DFT results

Formula  Case  Method  Remark  +5/+4 CTL referenced to the VBM of amorphous In₂O₃ [eV]
an O vacancy with 2 N in place of 2 O beside it near the interface of amorphous HfO2 on amorphous In2O3  5.4 Å into the amorphous HfO2 from interface 1  hybrid DFT (HSE06)  one site in one model; a metastable level; involves a charge at which two N have bonded as N2 or its anion; the defect moves or rebonds away from this site; includes a wider rearrangement of the stack; an unsure charge correction; this method missed its lab check  1.98